Simulation summary

Calculations on the K2LaReN4 (100) surface (space group I-4) (15.2 Å slab) with r²SCAN yield a computed bandgap energy of 2.30 eV.
Calculations on Sc2FeC2 (space group C2/m) with GGA-PBEsol yield a computed bandgap energy of 0.00 eV.
With HSEsol, we obtain for the SrGaN (100) surface (space group P4/nmm) (3.8 Å slab) a computed bandgap energy of 1.30 eV.
Calculations on the thenardite-type cadmium orthosilicate (001) surface (8.9 Å slab) with MS-B86bl yield a computed bandgap energy of 1.61 eV.